Computed values

Compound & System & Functional & Remark & Result \\
\hline
isolated slab with 2 metal-atom layers built from bulk non-polar Pbcn ZrO$_2$ in the (010) orientation & indexed on a 5.0 × 5.6 × 5.2 Å cell, bare & r2SCAN+rVV10 & not checked against measurements; the Pbcn crystal isn't quite a minimum; the film left that phase as it relaxed, and what it became depends on the search & cation Bader charge averaged over cation layer 1 on both sides (layer 1 = outermost) 2.60 e \\
free-standing HfO$_2$ slab (parent phase: monoclinic P21/c, orientation: (110), cation layers: 8) & with 1 HF taken up on each face per 38 Å² cell & r2SCAN+rVV10 & not checked against measurements & cation Bader charge averaged over cation layer 1 on both sides (layer 1 = outermost) 2.63 e; cation Bader charge averaged over cation layer 2 on both sides (layer 1 = outermost) 2.66 e; cation Bader charge averaged over cation layer 3 on both sides (layer 1 = outermost) 2.65 e; cation Bader charge averaged over cation layer 4 on both sides (layer 1 = outermost) 2.65 e \\
isolated slab with 8 metal-atom layers built from bulk ferroelectric Pca21 Hf$_{0.5}$Zr$_{0.5}$O$_2$ in the (101) orientation & polar axis c, Hf and Zr in alternate planes, 1×2 cell, with 1 × (OH⁻ added on the positive face and H⁺ added on the negative face) per 74 Å² cell & r2SCAN+rVV10 & not checked against measurements & average cation Bader charge in cation layer 1 (counted from the positive polar surface) 2.59 e; average cation Bader charge in cation layer 2 (counted from the positive polar surface) 2.65 e; average cation Bader charge in cation layer 3 (counted from the positive polar surface) 2.67 e; average cation Bader charge in cation layer 4 (counted from the positive polar surface) 2.67 e; average cation Bader charge in cation layer 5 (counted from the positive polar surface) 2.67 e; average cation Bader charge in cation layer 6 (counted from the positive polar surface) 2.67 e \\